Calculated properties

the gas-phase reaction CFCOH → CFCO + H was studied in rev-vdW-DF2//PBE0-D3(BJ), where its heat of reaction, ΔH, at 298 K equals 245.1 kJ mol⁻¹.
Within ωB97M-V//ωB97X-D3(BJ), the gas-phase reaction Ru(chd)(CO)2 + Si(OOH)(OSiH3)3 → RuH(OOSi(OSiH3)3)(chd)(CO)2 (second reactant: a molecular model of a hydroperoxide; surface modeled: silica; chd: 1,3-cyclohexadiene) (remark: not checked against measurements; a species has a lower, rearranged form) is found to have a reaction enthalpy ΔHr (298 K) of -45.5 kJ mol⁻¹, a free enthalpy of reaction ΔrG at 100 °C and 1 bar of 38.1 kJ mol⁻¹, a free enthalpy of reaction ΔrG at 200 °C and 1 bar of 61.0 kJ mol⁻¹, a free enthalpy of reaction ΔrG at 300 °C and 1 bar of 83.9 kJ mol⁻¹ and a free enthalpy of reaction ΔrG at 400 °C and 1 bar of 106.6 kJ mol⁻¹.
the gas-phase oxidative addition Ru(cymene) + SiH2Cl2 → RuH(SiHCl2)(cymene) (cymene: p-cymene) was studied in ωB97M-V//ωB97X-D3(BJ) (ωB97X-V for some structures) (remark: this method missed its lab check on transition metals' reaction enthalpies), where its reaction enthalpy ΔHr (298 K) equals -257.3 kJ mol⁻¹, its free enthalpy of reaction ΔrG at 100 °C and 1 bar equals -181.3 kJ mol⁻¹, its free enthalpy of reaction ΔrG at 200 °C and 1 bar equals -160.2 kJ mol⁻¹, its free enthalpy of reaction ΔrG at 300 °C and 1 bar equals -139.2 kJ mol⁻¹ and its free enthalpy of reaction ΔrG at 400 °C and 1 bar equals -118.3 kJ mol⁻¹.
the exchange reaction IrCl(CO)3(g) + BH3(g) → IrH(CO)3(g) + BH2Cl(g) was studied in PW6B95-D3(BJ)//ωB97X-D3(BJ) (remark: not checked against measurements), where its reaction enthalpy ΔHr (298 K) equals -31.8 kJ mol⁻¹.
the gas-phase reaction GeH3(NCO) → GeH2 + HNCO was studied in ωB97M-V//PBE0-D3(BJ) (remark: not checked against measurements), where its ΔrH(298 K) equals 177.2 kJ mol⁻¹, its reaction Gibbs energy, ΔrG, at T = 298 K and p = 1 bar equals 135 kJ mol⁻¹, its reaction Gibbs energy, ΔrG, at T = 500 K and p = 1 bar equals 105 kJ mol⁻¹ and its reaction Gibbs energy, ΔrG, at T = 700 K and p = 1 bar equals 75 kJ mol⁻¹.
Within ωB97M-V//PBE0-D3(BJ), the gas-phase reaction SnMe(NMe2)3 + NH3 → Sn(NH2)(NMe2)3 + CH4 (remark: not checked against measurements) is found to have a ΔrH(298 K) of -18.6 kJ mol⁻¹, a reaction Gibbs energy, ΔrG, at T = 298 K and p = 1 bar of -15 kJ mol⁻¹, a reaction Gibbs energy, ΔrG, at T = 500 K and p = 1 bar of -13 kJ mol⁻¹ and a reaction Gibbs energy, ΔrG, at T = 700 K and p = 1 bar of -12 kJ mol⁻¹.
Within ωB97M-V//ωB97X-D3(BJ), the gas-phase ligand exchange Cu(Me-amd) + SiH3N(CH3)2 → Cu(N(CH3)2) + SiH3N(C(CH3)(NCH3))(CH3) (Me-amd: N,N'-dimethylacetamidinate) (remark: not checked against measurements) is found to have a reaction enthalpy ΔHr (298 K) of 73.2 kJ mol⁻¹, a free enthalpy of reaction ΔrG at 100 °C and 1 bar of 76.1 kJ mol⁻¹, a free enthalpy of reaction ΔrG at 200 °C and 1 bar of 77.0 kJ mol⁻¹, a free enthalpy of reaction ΔrG at 300 °C and 1 bar of 77.9 kJ mol⁻¹ and a free enthalpy of reaction ΔrG at 400 °C and 1 bar of 78.8 kJ mol⁻¹.
Within ωB97M(2)//PBE0-D3(BJ), the gas-phase reaction TiCl3(NMe2) → TiHCl3 + MeN=CH2 (remark: not checked against measurements) is found to have a ΔrH(298 K) of 244.4 kJ mol⁻¹.
Within r²SCAN+rVV10//PBE0-D3(BJ), the gas-phase reaction Zr(N(CH3)2)3Cp → Zr(CH3NCH2)(N(CH3)2)Cp + HN(CH3)2 (remark: not checked against measurements) is found to have a heat of reaction, ΔH, at 298 K of 207.6 kJ mol⁻¹.
Within ωB97M-V//PBE0-D3(BJ), the gas-phase reaction V(NMe2)4 + NH3 → V(NH2)(NMe2)3 + HNMe2 (remark: not checked against measurements) is found to have a ΔrH(298 K) of 16.4 kJ mol⁻¹, a reaction Gibbs energy, ΔrG, at T = 298 K and p = 1 bar of 5 kJ mol⁻¹, a reaction Gibbs energy, ΔrG, at T = 500 K and p = 1 bar of -3 kJ mol⁻¹ and a reaction Gibbs energy, ΔrG, at T = 700 K and p = 1 bar of -13 kJ mol⁻¹.
Within PBE0-D3(BJ), the gas-phase reaction Al(EtCp)Cl2 → Al(EtCp)Cl + Cl (remark: not checked against measurements) is found to have a heat of reaction, ΔH, at 298 K of 464.0 kJ mol⁻¹ and a ΔrS(298 K, 1 bar) of 139 J/(mol K).
Within r²SCAN-D4//ωB97X-D3(BJ), the gas-phase reaction HN(CH3)2 + Si(OH)(OSiH3)3 → H2O + Si(OSiH3)3(N(CH3)2) (second reactant: a molecular model of a lone silanol; surface modeled: silica) (remark: not checked against measurements) is found to have a reaction enthalpy ΔHr (298 K) of 42.2 kJ mol⁻¹.
the gas-phase reaction SiH3N(C(CH3)(NCH(CH3)2))(CH(CH3)2) → HiPr-amd + SiH2 (HiPr-amd: N,N'-diisopropylacetamidine) was studied in r²SCAN-D4//PBE0-D3(BJ) (remark: not checked against measurements), where its heat of reaction, ΔH, at 298 K equals 283.4 kJ mol⁻¹.
the gas-phase reaction Ge(NEt2)2 → GeH(NEt2) + EtN=CHMe was studied in PBE0-D3(BJ) (remark: not checked against measurements), where its ΔrH(298 K) equals 119.5 kJ mol⁻¹ and its entropy change of the reaction at 298 K and 1 bar equals 198 J/(mol K).
the gas-phase abstraction SiH2I2 + Cl → SiHI2 + HCl was studied in r²SCAN-D4//ωB97X-D3(BJ), where its reaction enthalpy ΔHr (298 K) equals -83.6 kJ mol⁻¹.
the gas-phase reaction Ni(acac)2 → Ni(CH3C(O)CHCO)(acac) + CH3 (acac: acetylacetonate) was studied in ωB97M(2)//PBE0-D3(BJ) (remark: not checked against measurements; a ground state's spin is unsure), where its heat of reaction, ΔH, at 298 K equals 336.7 kJ mol⁻¹.
Within r²SCAN-D4//PBE0-D3(BJ), the gas-phase reaction Al(EtCp)(CH3)2 → Al(EtCp) + C2H6 (remark: not checked against measurements) is found to have a heat of reaction, ΔH, at 298 K of 69.3 kJ mol⁻¹.
Within r²SCAN+rVV10//PBE0-D3(BJ), the gas-phase reaction Al(CH3CH(CH2)CH3)2(N(CH3)2) → Al(CH3CH(CH2)CH3)(CH3CHCH2)(N(CH3)2) + CH3 (remark: not checked against measurements) is found to have a heat of reaction, ΔH, at 298 K of 295.7 kJ mol⁻¹.
the gas-phase reaction W(NEt2)6 + NH3 → W(NH2)(NEt2)5 + HNEt2 was studied in r²SCAN-D4//PBE0-D3(BJ) (remark: not checked against measurements), where its ΔrH(298 K) equals -26.2 kJ mol⁻¹.
Within RPBE//PBE0-D3(BJ), the gas-phase reaction AlHF2 → AlF2 + H (remark: not checked against measurements) is found to have a heat of reaction, ΔH, at 298 K of 327.5 kJ mol⁻¹.
Within CCSD(T)//PBE0-D3(BJ), the gas-phase reaction BH2(NEtMe) → BH3 + MeN=CHMe (remark: not checked against measurements) is found to have a ΔrH(298 K) of 235.5 kJ mol⁻¹.
Within CCSD(T)//ωB97X-D3(BJ), the gas-phase formation of SiHCl2NHNH2 and H2 from SiH2Cl2 and N2H4 by protonolysis is found to have a reaction enthalpy ΔHr (298 K) of -63.3 kJ mol⁻¹.
the exchange reaction HfI4(g) + Al(CH3)2Cl(g) → HfClI3(g) + Al(CH3)2I(g) was studied in CCSD(T)//ωB97X-D3(BJ) (remark: not checked against measurements), where its reaction enthalpy ΔHr (298 K) equals 0.9 kJ mol⁻¹.
Within r²SCAN+rVV10//PBE0-D3(BJ), the gas-phase reaction Ti(CH3CH(CH3)O)4 → Ti(CH3CH(CH3)O)3(CH3) + CH3CHO (remark: not checked against measurements) is found to have a heat of reaction, ΔH, at 298 K of 197.1 kJ mol⁻¹.
the silyl-transfer reaction WCl5 + SiHCl3 → W(SiCl3)Cl4 + HCl in the gas phase was studied in PBE0-D3(BJ)//ωB97X-D3(BJ) (remark: not checked against measurements; strong spin-orbit coupling is left out), where its reaction enthalpy ΔHr (298 K) equals 69.7 kJ mol⁻¹.
Within CCSD(T)//ωB97X-D3(BJ), the exchange reaction RhH(CO)4(g) + Al(CH3)3(g) → Rh(CH3)(CO)4(g) + AlH(CH3)2(g) (remark: not checked against measurements) is found to have a reaction enthalpy ΔHr (298 K) of 69.7 kJ mol⁻¹.
Within CCSD(T)//ωB97X-D3(BJ), the gas-phase protolysis Si(CH3)3(N(CH3)2) + CH3OH → Si(CH3)3(OCH3) + HN(CH3)2 is found to have a reaction enthalpy ΔHr (298 K) of -49.4 kJ mol⁻¹.
Within PW6B95-D3(BJ)//ωB97X-D3(BJ), the gas-phase reaction RuO4 + Si(CH3)(OSiH3)3 → RuO3(OSi(OSiH3)3)(CH3) (second reactant: a molecular model of a methyl; surface modeled: a low-k organosilicate) (remark: not checked against measurements; a species has a lower, rearranged form) is found to have a reaction enthalpy ΔHr (298 K) of -27.6 kJ mol⁻¹.
the gas-phase reaction Ni(CH2CHCH2)Cp → Ni(CH2CHCH2) + Cp was studied in optB88-vdW//PBE0-D3(BJ) (remark: not checked against measurements), where its heat of reaction, ΔH, at 298 K equals 389.5 kJ mol⁻¹.
Within ωB97M(2)//PBE0-D3(BJ), the gas-phase reaction As(NMe2)3 → AsH(NMe2)2 + MeN=CH2 (remark: not checked against measurements) is found to have a ΔrH(298 K) of 103.6 kJ mol⁻¹.
the gas-phase reaction CH3C(CH2)CH3 → CH3CCH2 + CH3 was studied in ωB97M(2)//PBE0-D3(BJ) (remark: not checked against measurements), where its heat of reaction, ΔH, at 298 K equals 421.8 kJ mol⁻¹.
the gas-phase reaction Ir(thd)(CO)2 + NH3 → Ir(NH2)(CO)2 + Hthd (thd: 2,2,6,6-tetramethyl-3,5-heptanedionato) was studied in PBE0-D3(BJ) (remark: not checked against measurements), where its ΔrH(298 K) equals 125.6 kJ mol⁻¹ and its entropy change of the reaction at 298 K and 1 bar equals 51 J/(mol K).